- rock-salt MgO, neutral missing O atom, 54-atom host supercell, Mg-rich regime: PET-OMat-S+D3(BJ) (machine-learned potential) E_form 1.67 eV
- Sc5N4P in R-3m, neutral missing Sc atom (site 2 of 3), 30-atom supercell, elemental reference states: r2SCAN E_form 6.38 eV
- TaW2Mo2N5 in P-6m2, neutral Mo vacancy, 40-atom cell, from the pure elements: PET-OMAD-S (machine-learned potential) E_form -0.64 eV
- Zr2Sn2S5Se3 in Cm, neutral Se-on-Sn antisite (next to 4 S and 2 Se), 24-atom cell, from the pure elements: PBEsol E_form 1.61 eV
- Ge11Si in P1, neutral missing Ge atom (site 5 of 11), 24-atom host supercell, Si-rich regime: PET-OMat-S (machine-learned potential) E_form 2.87 eV
- Na6AsPS8 in P-4, neutral missing Na atom (site 3 of 4), 32-atom supercell, elemental reference states: PBEsol E_form 2.89 eV
- RbCs3Br2I2 in R-3m, neutral missing I atom, 32-atom supercell, elemental reference states: PET-OMat-S+D3(BJ) (machine-learned potential) E_form 3.50 eV
- Ge2PbC3 in P3m1, neutral missing Ge atom (site 1 of 2), 24-atom supercell, elemental reference states: r2SCAN E_form 0.47 eV
- α-Zr in P6_3/mmc, neutral interstitial H atom, 36-atom supercell, elemental reference states: PET-OMAD-S (machine-learned potential) E_form -0.74 eV
- Sn5SiGe6 in P31m, neutral missing Ge atom (site 1 of 3), 36-atom supercell, elemental reference states: PET-OMat-S (machine-learned potential) E_form 2.02 eV
- PbSiGe2 in R3m, neutral missing Ge atom (next to 3 Pb and 1 Si), 28-atom supercell, elemental reference states: PET-OMAD-S (machine-learned potential) E_form 0.17 eV
- In2AlGaS6 in R3, neutral In vacancy (site 1 of 2), 30-atom cell, from the pure elements: PBEsol (remark: doubtful) E_form 3.75 eV
- In2Ga3Al2As7 in P1, neutral As vacancy (next to 3 Al and 1 In), 28-atom cell, from the pure elements: SevenNet-l3i5 (machine-learned potential) E_form 2.95 eV
- laitakarite (Bi4Se3) in R-3m, neutral antisite Se on the Bi sublattice (next to 3 Bi and 3 Se), 28-atom host supercell, Se-rich regime: r2SCAN+D3(BJ) (remark: doubtful: it includes the strain energy of another functional's geometry) E_form -1.02 eV
- TaC in P6_3mc, neutral missing Ta atom (site 1 of 2), 32-atom host supercell, Ta-rich regime: PET-OMAD-S (machine-learned potential) E_form 4.30 eV
- HfTaNbC3 in Imm2, neutral C vacancy (site 3 of 3), 30-atom cell, from the pure elements: PET-MAD-S 1.6 (machine-learned potential) E_form 0.99 eV
- WTi7C4 in R3m, neutral native C interstitial, 24-atom supercell, elemental reference states: PBE (remark: doubtful: it includes the strain energy of another functional's geometry) E_form -1.98 eV
- 1T-TiSe2, neutral missing Se atom, 27-atom host supercell, Ti-rich regime: PBE+D3(BJ) E_form 0.73 eV
- Cu2ZnGeSe4 in I-4, neutral Ge vacancy, 32-atom cell, from the pure elements: r2SCAN (remark: doubtful: it includes the strain energy of another functional's geometry) E_form 2.00 eV
- HfSiC2 in P3m1, neutral missing C atom (site 2 of 6), 36-atom supercell, elemental reference states: PET-OMat-S (machine-learned potential) E_form 1.50 eV
- In3Ga3P2Sb4 in P2, neutral In-on-P antisite (site 2 of 2), 24-atom cell, from the pure elements: PBE (remark: doubtful) E_form 1.07 eV
- TaMoS2Se2 in P3m1, neutral Mo vacancy, 24-atom cell, from the pure elements: vdW-DF-cx (remark: doubtful: it includes the strain energy of another functional's geometry) E_form 5.50 eV
- Ga3AsSb2 in Cm, neutral H interstitial, 30-atom cell, from the pure elements: MACE-MPA-0 (machine-learned potential) E_form 0.90 eV
- Ga4As3N in P-43m, neutral antisite As on the Ga sublattice, 32-atom supercell, elemental reference states: AM05 (remark: doubtful: it includes the strain energy of another functional's geometry) E_form 0.97 eV
- SnGeSe2 in Pmc2_1, neutral missing Sn atom, 32-atom supercell, elemental reference states: SCAN (remark: doubtful: it includes the strain energy of another functional's geometry) E_form 1.87 eV
- Sn3CGe2 in P3m1, neutral Sn vacancy (next to 1 C), 24-atom cell, from the pure elements: PBEsol E_form 1.78 eV
- Ni2PdCo3Fe6 in Cmmm, neutral antisite Pd on the Fe sublattice (next to 4 Co, 4 Fe, 2 Ni and 2 Pd), 24-atom supercell, elemental reference states: PBEsol E_form 0.13 eV
- Ag2GaAlS4 in I-4, neutral S vacancy, 32-atom cell, from the pure elements: WC (remark: doubtful: it includes the strain energy of another functional's geometry) E_form 2.27 eV
- Pb4C3Ge in P-4m2, neutral Pb vacancy (next to 4 C), 32-atom cell, from the pure elements: rev-vdW-DF2 (remark: doubtful: it includes the strain energy of another functional's geometry) E_form 3.82 eV
- tetradymite-type Sb2SeTe2 in R-3m, neutral missing Sb atom, 35-atom supercell, elemental reference states: LDA E_form 1.95 eV
- GaInSb2 in P-4m2, neutral missing Ga atom (site 1 of 2), 24-atom supercell, elemental reference states: r2SCAN (remark: doubtful: it includes the strain energy of another functional's geometry) E_form 2.75 eV
- H2Al2SO3, neutral missing O atom (site 3 of 3) in a sheet, 32-atom supercell, elemental reference states: PBE+D3(BJ) (remark: doubtful: it includes the strain energy of another functional's geometry) E_form 4.39 eV